First-principles data

| Compound | Space group | Case | Functional | Mean interatomic distance between calcium and its 8 nearest neighbouring atoms [Å] | Mean interatomic distance between magnesium and its 8 nearest neighbouring atoms [Å] |
|---|---|---|---|---|---|
| CaMgSn2O6 | #12 | superlattice period 2 + 2 | hybrid DFT (HSE06) | 2.456 | 2.368 |